According to PBEsol on r²SCAN geometries, Zn migration by the vacancy mechanism in ZrC (space group Fm-3m) (on C's site, paired with a vacancy of C, rich limits set by the pure elements or spontaneous vacancies, ignoring other compounds) (remark: the same calculation in r2SCAN missed its lab check; diffusion in real samples may be far faster) has an activation energy of diffusion with equilibrium vacancies (Zr-rich) of 3.10 eV and an activation energy of diffusion with equilibrium vacancies (C-rich) of 4.06 eV.
According to DFT-r2SCAN, bismuth diffusion via vacancies in Re (space group P63/mmc, #194) (substitutional on the Re site, paired with V_Re) (remark: this method missed its lab check on differences between solutes) has an activation energy of diffusion with equilibrium vacancies of 4.48 eV and an activation energy of diffusion at a fixed vacancy concentration of 1.23 eV.
According to DFT-r2SCAN, palladium diffusion via vacancies in WC (space group P-6m2, #187) (C-site species + V_C pair, chemical-potential range cut off by elemental precipitation or spontaneous vacancies, stability against other compounds not imposed) (remark: this method missed its lab check; an upper bound; diffusion in real samples may be far faster) has an activation energy of diffusion with equilibrium vacancies (W-rich) of 5.31 eV and an activation energy of diffusion with equilibrium vacancies (C-rich) of 5.77 eV.
At the PBEsol on r²SCAN geometries level, osmium diffusion via vacancies in NbN (space group P-6m2, #187) (Nb-site species + V_Nb pair, chemical-potential range cut off by elemental precipitation or spontaneous vacancies, stability against other compounds not imposed) (remark: the same calculation in r2SCAN missed its lab check; diffusion in real samples may be far faster) shows an activation energy of diffusion with equilibrium vacancies (Nb-rich) of 6.02 eV and an activation energy of diffusion with equilibrium vacancies (N-rich) of 3.35 eV.
At the DFT-r2SCAN level, gold diffusion via vacancies in ZrB2 (space group P6/mmm, #191) (Zr-site species + V_Zr pair, chemical-potential range cut off by elemental precipitation or spontaneous vacancies, stability against other compounds not imposed) (remark: this method missed its lab check; may not be converged with the cell's size; diffusion in real samples may be far faster) shows an activation energy of diffusion with equilibrium vacancies (Zr-rich) of 9.34 eV and an activation energy of diffusion with equilibrium vacancies (B-rich) of 6.14 eV.
According to optB86b-vdW on r²SCAN geometries, rhenium diffusion via vacancies in HfB2 (space group P6/mmm, #191) (Hf-site species + V_Hf pair, chemical-potential range cut off by elemental precipitation or spontaneous vacancies, stability against other compounds not imposed) (remark: the same calculation in r2SCAN missed its lab check; may not be converged with the cell's size; diffusion in real samples may be far faster) has an activation energy of diffusion with equilibrium vacancies (Hf-rich) of 9.97 eV and an activation energy of diffusion with equilibrium vacancies (B-rich) of 6.85 eV.
At the RPBE on r²SCAN geometries level, beryllium diffusion via vacancies in IrO2 (space group P42/mnm, #136) (Ir-site species + V_Ir pair, chemical-potential range cut off by elemental precipitation or spontaneous vacancies, stability against other compounds not imposed) (remark: the same calculation in r2SCAN missed its lab check; a structure wasn't relaxed in its final electronic state; a lower path may be missing; diffusion in real samples may be far faster) shows an activation energy of diffusion with equilibrium vacancies (Ir-rich) of 5.40 eV and an activation energy of diffusion with equilibrium vacancies (O-rich) of 3.58 eV.
At the RPBE on r²SCAN geometries level, antimony diffusion via vacancies in TiSi2 (space group Fddd, #70) (Si-site species + V_Si pair, cell setting a < b < c, chemical-potential range cut off by elemental precipitation or spontaneous vacancies, stability against other compounds not imposed) (remark: the same calculation in r2SCAN missed its lab check; diffusion in real samples may be far faster) shows an activation energy of diffusion with equilibrium vacancies (Ti-rich) of 2.01 eV and an activation energy of diffusion with equilibrium vacancies (Si-rich) of 2.78 eV.
At the optB86b-vdW on r²SCAN geometries level, iron diffusion via vacancies in IrSi (space group Pnma, #62) (substitutional on the Ir site, paired with an Ir vacancy, b < a < c setting, chemical potentials limited by the elemental phases or spontaneous vacancy formation, competing compounds neglected) (remark: the same calculation in r2SCAN missed its lab check; an upper bound; diffusion in real samples may be far faster) shows an activation energy of diffusion with equilibrium vacancies (Ir-rich) of 4.17 eV and an activation energy of diffusion with equilibrium vacancies (Si-rich) of 2.88 eV.
According to DFT-r2SCAN, yttrium diffusion via vacancies in MoSi2 (space group I4/mmm, #139) (Mo-site species + V_Mo pair, chemical-potential range cut off by elemental precipitation or spontaneous vacancies, stability against other compounds not imposed) (remark: this method missed its lab check; may not be converged with the cell's size; an upper bound; diffusion in real samples may be far faster) has an activation energy of diffusion with equilibrium vacancies (Mo-rich) of 9.06 eV and an activation energy of diffusion with equilibrium vacancies (Si-rich) of 7.65 eV.
At the RPBE on r²SCAN geometries level, Cu migration by the vacancy mechanism in OsAl (space group Pm-3m) (on Al's site, paired with a vacancy of Al, rich limits set by the pure elements or spontaneous vacancies, ignoring other compounds) (remark: the same calculation in r2SCAN missed its lab check; an upper bound; a lower path may be missing; diffusion in real samples may be far faster) shows an activation energy of diffusion with equilibrium vacancies (Os-rich) of 4.89 eV and an activation energy of diffusion with equilibrium vacancies (Al-rich) of 5.61 eV.
At the PBEsol on r²SCAN geometries level, K migration by the vacancy mechanism in ScAl (space group Pm-3m) (on Al's site, paired with a vacancy of Al, rich limits set by the pure elements or spontaneous vacancies, ignoring other compounds) (remark: the same calculation in r2SCAN missed its lab check; the whole cell distorts, so it may depend on the cell's size; diffusion in real samples may be far faster) shows an activation energy of diffusion with equilibrium vacancies (Sc-rich) of 2.77 eV and an activation energy of diffusion with equilibrium vacancies (Al-rich) of 3.70 eV.
According to DFT-r2SCAN, Al migration by the vacancy mechanism in Ni2Al3 (space group P-3m1) (self-diffusion, rich limits set by the pure elements or spontaneous vacancies, ignoring other compounds) (remark: this method missed its lab check; diffusion in real samples may be far faster) has an activation energy of diffusion with equilibrium vacancies (Ni-rich) of 2.88 eV and an activation energy of diffusion with equilibrium vacancies (Al-rich) of 3.94 eV.
According to PBEsol on r²SCAN geometries, indium diffusion via vacancies in HfC (space group Fm-3m, #225) (Hf-site species + V_Hf pair, chemical-potential range cut off by elemental precipitation or spontaneous vacancies, stability against other compounds not imposed) (remark: the same calculation in r2SCAN missed its lab check; a lower resting form isn't counted; a lower path may be missing; diffusion in real samples may be far faster) has an activation energy of diffusion with equilibrium vacancies (Hf-rich) of 11.23 eV and an activation energy of diffusion with equilibrium vacancies (C-rich) of 10.01 eV.
At the optB86b-vdW on r²SCAN geometries level, gallium diffusion via vacancies in Al (space group Fm-3m, #225) (substitutional on the Al site, paired with V_Al) (remark: the same calculation in r2SCAN missed its lab check on differences between solutes) shows an activation energy of diffusion with equilibrium vacancies of 1.02 eV and an activation energy of diffusion at a fixed vacancy concentration of 0.50 eV.
According to DFT-r2SCAN, copper diffusion via vacancies in Ru2Al3 (space group I4/mmm, #139) (Ru-site species + V_Ru pair, chemical-potential range cut off by elemental precipitation or spontaneous vacancies, stability against other compounds not imposed) (remark: this method missed its lab check; an upper bound; diffusion in real samples may be far faster) has an activation energy of diffusion with equilibrium vacancies (Ru-rich) of 5.65 eV and an activation energy of diffusion with equilibrium vacancies (Al-rich) of 3.73 eV.
According to RPBE on r²SCAN geometries, yttrium diffusion via vacancies in Ta2C (space group P-3m1, #164) (Ta-site species + V_Ta pair, chemical-potential range cut off by elemental precipitation or spontaneous vacancies, stability against other compounds not imposed) (remark: the same calculation in r2SCAN missed its lab check; diffusion in real samples may be far faster) has an activation energy of diffusion with equilibrium vacancies (Ta-rich) of 8.13 eV and an activation energy of diffusion with equilibrium vacancies (C-rich) of 7.14 eV.
At the RPBE on r²SCAN geometries level, Ti migration by the vacancy mechanism in RhSi (space group Pnma) (on Rh's site, paired with a vacancy of Rh, axes b < a < c, rich limits set by the pure elements or spontaneous vacancies, ignoring other compounds) (remark: the same calculation in r2SCAN missed its lab check; an upper bound; diffusion in real samples may be far faster) shows an activation energy of diffusion with equilibrium vacancies (Rh-rich) of 5.18 eV and an activation energy of diffusion with equilibrium vacancies (Si-rich) of 3.60 eV.
At the RPBE on r²SCAN geometries level, potassium diffusion via vacancies in Cu (space group Fm-3m, #225) (substitutional on the Cu site, paired with V_Cu) (remark: the same calculation in r2SCAN missed its lab check on differences between solutes) shows an activation energy of diffusion with equilibrium vacancies of 1.00 eV and an activation energy of diffusion at a fixed vacancy concentration of 0.04 eV.
At the RPBE on r²SCAN geometries level, yttrium diffusion via vacancies in NbSi2 (space group P6222, #180) (Nb-site species + V_Nb pair, chemical-potential range cut off by elemental precipitation or spontaneous vacancies, stability against other compounds not imposed) (remark: the same calculation in r2SCAN missed its lab check; an upper bound; diffusion in real samples may be far faster) shows an activation energy of diffusion with equilibrium vacancies (Nb-rich) of 7.86 eV and an activation energy of diffusion with equilibrium vacancies (Si-rich) of 6.28 eV.
At the optB86b-vdW on r²SCAN geometries level, germanium diffusion via vacancies in V2N (space group P-31m, #162) (at a V lattice site with a paired V vacancy, rich limits bounded by the pure elements or by spontaneously forming vacancies, no competing compounds included) (remark: the same calculation in r2SCAN missed its lab check; diffusion in real samples may be far faster) shows an activation energy of diffusion with equilibrium vacancies (V-rich) of 5.07 eV and an activation energy of diffusion with equilibrium vacancies (N-rich) of 3.43 eV.
According to DFT-r2SCAN, vanadium diffusion via vacancies in ZrSi2 (space group Cmcm, #63) (Zr-site substitution with a V_Zr partner, c < a < b setting, rich conditions bounded by elemental references or zero vacancy formation energy, other phases neglected) (remark: this method missed its lab check; an upper bound; diffusion in real samples may be far faster) has an activation energy of diffusion with equilibrium vacancies (Zr-rich) of 7.34 eV and an activation energy of diffusion with equilibrium vacancies (Si-rich) of 5.76 eV.
According to RPBE on r²SCAN geometries, tin diffusion via vacancies in VN (space group P-6m2, #187) (at a V lattice site with a paired V vacancy, rich limits bounded by the pure elements or by spontaneously forming vacancies, no competing compounds included) (remark: the same calculation in r2SCAN missed its lab check; a structure wasn't relaxed in its final electronic state; diffusion in real samples may be far faster) has an activation energy of diffusion with equilibrium vacancies (V-rich) of 5.95 eV and an activation energy of diffusion with equilibrium vacancies (N-rich) of 4.00 eV.
According to DFT-r2SCAN, cobalt diffusion via vacancies in Mo3Si (space group Pm-3n, #223) (Mo-site species + V_Mo pair, chemical-potential range cut off by elemental precipitation or spontaneous vacancies, stability against other compounds not imposed) (remark: this method missed its lab check; an upper bound; diffusion in real samples may be far faster) has an activation energy of diffusion with equilibrium vacancies (Mo-rich) of 4.21 eV and an activation energy of diffusion with equilibrium vacancies (Si-rich) of 3.77 eV.